Calculated properties

DD-PBE0 on HSE06 geometries run on bixbyite In2O3 (Ia-3), N on O's site next to N on O's site, charge +3, spin 1/2, about C1 symmetry, nucleus: In with 5 O at 2.09 to 2.20 Å and 1 N at 2.45 Å, 3.25 Å from the atom with the most spin (remark: the isotropic part lacks core polarization) finished: isotropic ¹¹⁵In hyperfine coupling a = 153 MHz, axial ¹¹⁵In hyperfine coupling b (A∥ = a + 2b) = 17.1 MHz